First-principles data

According to SevenNet-l3i5 (machine-learned potential), trigonal LaTiBiO6 (P312) has a compression modulus of 117 GPa.